HSE06 on r2SCAN geometries run on amorphous-phase InGaZnO₄, O atom (bonded to 2 In, 1 Ga and 1 Zn; 3.36 Å from the defect) at an O vacancy (charge 0; the missing O was bonded to 2 In and 1 Zn; nearest metals In at 1.8 Å, In at 1.8 Å, Zn at 2.9 Å, Zn at 3.4 Å and Ga at 3.6 Å) (remark: such values missed their lab check; a learned potential made the glass) finished: ¹⁷O quadrupole coupling constant (C_Q) = 2.54 MHz